At the GGA-PBEsol level, neutral antisite magnesium on the zinc sublattice (site 5 of 5) in monoclinic MgZn5S2Se4 (Cm) (24-atom cell, from the pure elements) shows an E_f of -0.98 eV.
At the GGA-PBEsol level, a neutral vacancy on the tin sublattice in tetragonal La2SnGe2 (P4/mbm) (30-atom cell, from the pure elements) shows an E_f of 1.41 eV.
At the r2SCAN+SOC level, neutral antisite barium on the calcium sublattice in tetragonal BaCaSb (P4/nmm) (24-atom cell, from the pure elements) (remark: doubtful: it includes the strain energy of another functional's geometry) shows an E_f of 0.43 eV.
At the r²SCAN level, a neutral Ge vacancy (4-fold site) in Sr2Pt4NiGe3 (P-4m2) (30-atom cell, from the pure elements) shows an E_f of 1.91 eV.
According to PET-OMat-S (machine-learned potential), neutral antisite tin on the cobalt sublattice in cubic Fe2CoSn (F-43m) (32-atom cell, from the pure elements) has an E_f of 2.63 eV.
According to r²SCAN, neutral antisite zinc on the beryllium sublattice in orthorhombic BeZnSe2 (Pmc2_1) (32-atom cell, from the pure elements) has an E_f of 0.22 eV.
According to GGA-PBEsol, a neutral vacancy on the gallium sublattice in hexagonal Ba3In3Ga2 (P6_3/mmc) (32-atom cell, from the pure elements) has an E_f of 1.07 eV.
According to r2SCAN+D4, a neutral Hg-on-Zn antisite (site 2 of 2) in Cd2HgZn2S5 (Cm) (30-atom cell, from the pure elements) has an E_f of 1.56 eV.